DFT results

Compound  Space group  Functional  Result
MnFe2SnC  C2/m  r²SCAN  log moment slope with log volume 1.04; hydrostatic bulk modulus 129 GPa
Sr2NiB10  Pbam  r²SCAN  plasma frequency 1.29 eV; rms Fermi velocity 3.23 ×10⁵ m/s; resistivity times mean free path 102 ×10⁻¹⁶ Ω m²; lowest plasma frequency 0.94 eV; highest plasma frequency 1.59 eV; resistivity times mean free path along best axis 68.1 ×10⁻¹⁶ Ω m²